Calculated properties

## monoclinic Cu2HgGeTe2SSe (space group Cm, no. 8)
TPSS results
remark: doubtful: it includes the strain energy of another functional's geometry
energy of mixing from Cu2HgGeS3Se and Cu2HgGeTe3Se in the Cm structure: 20.61 meV/atom